[DD-r2SCAN] α-Al2O3 (R-3c, #167), W_i center, spin state with total moment 2 μB for defect charge +2 and 1 μB for defect charge +1: offset ΔQ of the potential energy curve minima for charge states +2 and +1 = 1.04 amu^½ Å, max. atomic displacement, +2/+1 = 0.07 angstrom